We ran HSE06+rVV10 on r²SCAN+rVV10 geometries on one Pb atom on free-standing single-layer 1H-MoS2 with a lone substitutional Nb on one Mo position (adsorption site, 81-atom periodic sheet) and found that its HOMO energy relative to the vacuum level on the atom's side is -4.83 eV and its ε_LUMO relative to E_vac on the atom's side is -3.73 eV. When an Zr atom dissolved interstitially in amorphous W36Si14N50 (relaxation started from the biggest holes in the network, averaged over sites) is calculated with PBEsol on r²SCAN geometries (remark: the same calculation in r2SCAN missed its lab check; a learned potential made the glass; some hops don't start from their lowest state; other atoms move most in some hops; single hops understate the barrier to diffusion), the energy barrier of the most facile single hop is 1.30 eV and the solution energy at the easiest hop's saddle against bulk Zr is -1.21 eV. We ran r²SCAN ΔSCF on an In atom (with a share of the trapped electrons; neighbours O at 2.10, 2.12 and 2.21 Å; nearest metal Ga at 2.85 Å; 1.4 Å from the defect) at an O vacancy (charge 0; the missing O was bonded to 1 In and 2 Ga; nearest metals In at 1.4 Å, Ga at 1.8 Å, Ga at 2.3 Å, In at 3.5 Å and In at 3.5 Å) in amorphous In-Ga-Zn oxide (In:Ga:Zn = 3:1:1) (remark: not checked against measurements; a learned potential made the glass; it may ionize in a larger cell) and found that its EB(In 3d) − ⟨EB(In 3d, defect-free film)⟩ is -0.66 eV. When the aqueous equilibrium [Sc(C4H4O6)(H2O)4]⁺ ⇌ [Sc(C4H3O6)(H2O)4] + H⁺ (ligand, in any protonation state: L-tartrate) is calculated with ωB97M-V/SMD//B3LYP-D4 with no outer waters and a literature proton hydration energy (remark: this method missed its lab check; the method's mean absolute error on like measurements is 4.1 log units), the ionisation constant pKa at 25 °C is 2.2 and the standard molar Gibbs energy of reaction at 25 °C is 12.3 kJ mol⁻¹. We ran r²SCAN ΔSCF on r²SCAN+rVV10 geometries on an O atom (bonded to H and C; accepting an H bond from N, donating an H bond to O) of intact adsorbed hexafluoroacetylacetone (enol) on NH-terminated TiN(111) (1 ML of NH on the sites of the next N layer) (θ = 1.08 nm⁻²) (remark: its lab check passed, but had no case like this; an idealized termination; a bond of the surface opens) and found that its EB(O 1s) (EF = 0, calibrated to one experimental line) is 533.57 eV. We ran transition-state theory on r²SCAN+rVV10 on the etch step (*N)3SiF + HF(g) → (*N)2SiF2 + *NH (HF breaking the Si-N back bond) on β-Si3N4(10-10) with NH2 and NH coverages of 4.5 and 4.5 nm⁻² (simulation cell of 1.32 nm²) (remark: this method missed its lab check on barriers; a higher saddle may lie on the way) and found that its log₁₀ of the barrier-crossing rate (s⁻¹ per free site) from the gas phase at 250 °C and 1 Torr is -6.3, its log₁₀ of the barrier-crossing rate (s⁻¹ per free site) from the gas phase at 600 °C and 1 Torr is -2.8, its log10 of the forward rate constant (s⁻¹) at 25 °C, starting from the adsorbed reactant is -18.7, its log10 of the forward rate constant (s⁻¹) at 250 °C, starting from the adsorbed reactant is -5.3 and its log10 of the forward rate constant (s⁻¹) at 600 °C, starting from the adsorbed reactant is 1.8. We ran r2SCAN on the O recoil in indium gallium zinc oxide (layered, Ga/Zn-ordered structure, axes b < a < c, bonded to 3 In and 1 Zn, 182-atom cell at 0 K, kicked along [-0.74 1 -0.52], 51° from pointing at a bonded neighbour, on a line that passes 0.7 Å from the Ga atom 3.8 Å ahead, one trajectory after a recoil of 17.2 eV) (remark: not checked against measurements; may depend on the k-points and the cell's size) and found that its stored defect energy after relaxation is 5.89 eV. We ran r2SCAN on an O atom (bonded to 3 In; to 4 In without the defect; 2.63 Å from the defect) at an O vacancy (charge 0; the missing O was bonded to 4 In; nearest metals In at 1.7 Å, In at 2.2 Å, In at 2.4 Å, In at 2.8 Å and In at 3.3 Å) in amorphous ternary oxide containing indium and gallium in a mole ratio of 3 to 1 (remark: such values missed their lab check; a learned potential made the glass; it may ionize in a larger cell) and found that its C_Q(¹⁷O) is -2.15 MHz and its EFG asymmetry parameter η is 0.52. When Nb at the Al position in alpha-aluminium oxide (space group R-3c, no. 167) (charge +1, spin 1/2, about C1 symmetry, nucleus: Al with 6 O at 1.85 to 1.98 Å, 3.59 Å from the atom with the most spin) is calculated with r²SCAN on HSE06 geometries, the quadrupole coupling constant CQ(²⁷Al) is 1.67 MHz and the integrated spin magnetization in the atom's Voronoi volume is 0.004 electrons. We ran DD-PBE0 on HSE06 geometries on a complex of Ge at the Y position and Zr at the Y position in C-type yttrium(III) oxide (charge +1, spin 1/2, on the Y site with 6 O at a mean 2.28 Å and the Y site with 6 O at a mean 2.28 Å, about C1 symmetry, nucleus: Ge with 3 O at 1.84 to 1.90 Å, part of the defect and with the most spin) (remark: this charge is never the stable one; the isotropic part lacks core polarization) and found that its ⁷³Ge isotropic HF parameter a is -859 MHz and its anisotropic ⁷³Ge hyperfine coupling constant b (A∥ = a + 2b) is -16.3 MHz. We ran r²SCAN with half a core hole on an O atom (of a hydroxyl; neighbours Ga at 1.90 Å (which has 5 O), Ga at 2.10 Å (6 O); H at 0.973 Å; 0.97 Å from the defect) at interstitial H (charge +1; as a hydroxyl; nearest metals Ga at 2.3 Å, Ga at 2.6 Å, Ga at 2.7 Å, Ga at 2.7 Å and Ga at 2.9 Å) in non-crystalline Ga2O3 (spectral broadening 1 eV, measured ZnO peak used as the energy calibration standard) (remark: such values missed their lab check; a learned potential made the glass) and found that its oxygen K-edge XAS onset (0.25 Mb cross-section threshold) is 534.48 eV, its O K-edge XAS centroid (528–548 eV) is 540.23 eV, its oxygen K-edge absorption peak energy (1st of 2 peaks) is 537.3 eV and its E_peak (O K-edge XAS, 2nd of 2 peaks) is 541.1 eV. We ran TASK on an O vacancy near the SiO2/Si(001) interface (model 3) (at a depth of 0.4 Å in amorphous SiO2 from interface 1) (remark: one site in one model; shallow levels aren't counted) and found that its defect charge stable across the Si bandgap is 0.00 e. We ran r²SCAN+rVV10 on a surface Ti atom (bonded to 5 O, and to O of the adsorbate; 1.5 Å below the adsorbate-free surface's top heavy atom) beside the adsorbed product of the step O-Ti(OtBu)3* + H2O → O-Ti(OH)(OtBu)2* + tBuOH (earlier: Ti(OtBu)4 binds at O-H and loses OtBu as tBuOH) on hydroxylated anatase TiO2(001), with 4.7 terminal OH per nm² (coverage 0.78 per nm²) (remark: the real surface's full reconstruction is left out; the product may have lower forms) and found that its minimum bond distance r_min(Ti–O) is 1.82 Å, its longest Ti–O bond length is 2.04 Å and its Ti–O bond length to the adsorbate is 2.01 Å. When a lone In adatom at a square-microfaceted A step on Hf(0001) is calculated with RPBE (remark: the same calculation in r2SCAN+rVV10 missed its lab check on barriers; the slab's magnetism may be an artefact), the hop barrier on the terrace at the top of the step is 0.118 eV, the Eex for descent of the step (from the upper edge) is 0.673 eV and the excess energy of the exchange-descent transition state over the terrace-diffusion transition state is 0.612 eV. We ran RPBE on rescaled r²SCAN geometries on an unsupported Ø 2.44 nm nanowire with [100] axial orientation, made of IrAl (space group Pm-3m, no. 221) (104-atom Al52Ir52 repeat unit) (remark: this method missed its lab check on elements' work functions) and found that its Φ is 4.18 eV. We ran r²SCAN+rVV10 on rescaled PBEsol geometries on a kink in the A step (close-packed, with a square microfacet) on the (111) surface of Ir (space group Fm-3m) (unreconstructed, from the vicinal (659) surface with kinks 9.5 Å apart and terraces 8.9 Å wide) (remark: this method missed its lab check; not converged with the slab's thickness or the k-mesh) and found that its energy cost of forming a single kink is 270 meV, its average thermal kink spacing estimated at 25 °C for non-interacting kinks is 5100 nm, its average thermal kink spacing estimated at 200 °C for non-interacting kinks is 100 nm and its average thermal kink spacing estimated at 400 °C for non-interacting kinks is 15 nm. When the gas-phase ligand exchange Ni(acac)2 + AlI3 → Ni(acac)I + Al(acac)I2 (acac: acetylacetonate) is calculated with PBE0-D3(BJ)//ωB97X-D3(BJ) (remark: not checked against measurements; a ground state's spin is unsure), the enthalpy change of the reaction at 298 K is -125.0 kJ mol⁻¹. When the reaction Rh(C2H4)2(acac)(g) + 16 H2O(g) → Rh(s) + 9 CO2(g) + 47/2 H2(g) (acac: acetylacetonate) is calculated with RPBE//rev-vdW-DF2 (remark: this method missed its lab check, putting depositions too far uphill), the electronic energy of reaction is 6.90 eV, the Gibbs free energy of reaction at 200 °C and 1 bar partial pressure of each gas is -5.33 eV, the Gibbs free energy of reaction at 300 °C and 1 bar partial pressure of each gas is -7.01 eV and the Gibbs free energy of reaction at 400 °C and 1 bar partial pressure of each gas is -8.74 eV. We ran DD-r²SCAN on N at the O position in hexagonal lanthanum(III) oxide (spin-polarized, total moment 1 μB at charge state 0 and 0 μB at charge state -1) (remark: the host also self-traps holes; such values missed their lab check) and found that its emission bandwidth at 0 K for hole capture by a center of charge -1 is 0.43 eV. We ran r2SCAN on an O vacancy with added H near the interface of amorphous Al2O3 on amorphous SiO2 (2.6 Å into the amorphous Al2O3 from interface 1) (remark: one site in one model; the glass itself may hold the carrier; includes a wider rearrangement of the stack; an unsure charge correction; the same calculation in HSE06 missed its lab check) and found that its Fermi level above the amorphous Al2O3 VBM at which charge states +1 and -1 have equal formation energy is 3.80 eV. When a complex of Al at the Zr position and F at the O position in hafnium zirconate (space group Pc, no. 7) (polar orthorhombic phase, Hf and Zr in alternate (001) planes, charge +1, spin 1/2, on the O site with 2 Hf and 1 Zr at a mean 2.11 Å, about C1 symmetry, nucleus: F with 2 Hf at 2.11 to 2.26 Å and 1 Al at 2.29 Å, part of the defect, 2.92 Å from the atom with the most spin) is calculated with r²SCAN on HSE06 geometries (remark: a lower, rearranged state exists), the integrated spin magnetization in the atom's Voronoi volume is -0.001 electrons. We ran optB88-vdW on rev-vdW-DF2 geometries on an ordered monolayer of the phosphonic acid C10H6F17O3P (R-PO(OH)2 → RPO3H* + ½ H2, R = 1H,1H,2H,2H-perfluorodecyl) on bare NiAl(110) (2.89 molecules per nm², 1 per cell) (remark: not checked against measurements; noisy by about 0.05 eV) and found that its φ (uncoated substrate) is 4.90 eV. We ran ωB97M-V//r²SCAN+rVV10 on a neutral Pb atom on Si's site in adsorbate-free As-terminated Si(001) surface with 2×1 periodicity (A = 2.36 nm² per surface cell) (remark: r2SCAN+rVV10 missed its lab check) and found that its segregation energy from the ninth to the second atomic layer, negative if favourable is -0.51 eV, its energy of the atom in the third layer between the dimer rows relative to the ninth layer is -0.49 eV, its fourth-layer segregation energy between the dimer rows, referenced to the ninth layer, negative if favourable is -0.35 eV, its fourth-layer segregation energy under a dimer row, referenced to the ninth layer, negative if favourable is 0.27 eV and its segregation energy from the ninth to the sixth atomic layer, negative if favourable is -0.02 eV. When the band of the antisymmetric Si-O stretch of O bonded to two Si (one mode per cell) at the reacting site before the step O-SiMe3* + ZrCp(NMe2)3 → O-Zr(C5H5)(NMe2)2* + SiMe3(NMe2) (earlier: SiMe3(NMe2) binds at O-H and loses NMe2 as HNMe2) on Q³ α-cristobalite SiO2(101) surface (4.9 SiOH nm⁻²) (in-plane cell area of 1.6 nm²) is calculated with r²SCAN+rVV10 (remark: not checked against measurements), the IR band intensity per simulation cell (electric field along the surface normal) is 310 km/mol.